{"formula": "system of two uncharged Ar atoms in free space", "case": "lowest electronic state found, relative to the separate atoms", "xc": "scalar-relativistic MP2", "remark": "the same calculation in r2SCAN missed its lab check on noble gases' repulsion below 80 eV", "pair interaction energy at an interatomic distance of 0.15 Å [eV]": 11301.1, "pair interaction energy at an interatomic distance of 0.2 Å [eV]": 6496.1, "pair interaction energy at an interatomic distance of 0.25 Å [eV]": 4148.0, "pair interaction energy at an interatomic distance of 0.35 Å [eV]": 1977.6, "pair interaction energy at an interatomic distance of 0.4 Å [eV]": 1405.6, "pair interaction energy at an interatomic distance of 0.45 Å [eV]": 1032.8}